Computed values

VWMoPd (No. 107)
functional: r2SCAN+SOC
N(E) within ~0.4 eV of E_F: 0.670 states/eV per atom

chalcopyrite cadmium silicon diphosphide
functional: WC
calculated min. direct gap: 1.279 eV
experiment: smallest direct gap = 2.65 eV (298 K)

KAlTe2 (No. 84), biaxially strained by +3% in the (001) plane
functional: evGW0@PBEsol
calculated band gap E_g: 3.80 eV

BaLaZnNbO6 (No. 1)
functional: MACE-MPA-0 (machine-learned potential)
lowest zone-center optical phonon frequency (negative if imaginary): 103.1 1/cm

Ta5Se4 (No. 87)
functional: HSE06
atomic volume: 18.3 A^3/atom

Cu2HgSnSeTe3 (No. 8)
functional: HSE06
remark: doubtful: it includes the strain energy of another functional's geometry
formation enthalpy: -0.29 eV per atom

CsMgIrCl6 (No. 149)
functional: HSEsol
calculated band gap E_g: 3.85 eV

Ta5Si2C7 (No. 160)
functional: rev-vdW-DF2
N(E) within ~0.4 eV of E_F: 0.606 states/eV per atom